First-principles data

K4BaV2S8 (space group Ibam, #72) / r2SCAN+rVV10 / static relative permittivity 9
NaTlBr4 (space group I-42m, #121) / r2SCAN+rVV10 / static relative permittivity 8
cubic CaZrF6 / r2SCAN / static relative permittivity 5
Tl2PbSiTe4 (space group I-42m, #121) / r2SCAN+rVV10 / static relative permittivity 23
Na2LiAlF6 (space group Ibca, #73) / r2SCAN+rVV10 / static relative permittivity 9
Tb3AuSnS7 (space group P63, #173) / r2SCAN / static relative permittivity 17
LiBeF3 (space group Cc, #9) / r2SCAN+rVV10 / static relative permittivity 4
CsPbBiS3 (space group P3m1, #156) / r2SCAN+rVV10 / static relative permittivity 48